Calculated properties

Formula  Symmetry  Case  Functional  Remark  Result
FePb2C6N6  P-3, No. 147  -  r2SCAN+rVV10  -  V/N 15 Å³/atom
cesium indium iodide (CsInI3)  R-3, No. 148  (0001) in-plane biaxial strain of -1.5%  DFT-PBEsol  -  length of lattice vector a 8.394 Å; cell length c 21.15 Å; theoretical density 4.852 g/cm^3; average nearest-neighbor distance ⟨dNN⟩ 3.195 Å; minimum first-shell distance around Cs 4.017 Å; longest center-to-vertex distance in the Cs coordination polyhedron 4.377 Å
LaGaAsBi  C222_1, No. 20  -  PET-MAD-S 1.6 (machine-learned potential)  without LO-TO splitting  highest-frequency Γ mode without LO–TO splitting 192 cm^-1
cobalt silicide (Co5Si)  P-3m1, No. 164  -  MACE-MPA-0 (machine-learned potential)  -  lowest optical-branch frequency at the BZ center (negative for an imaginary mode) 64.92 cm^-1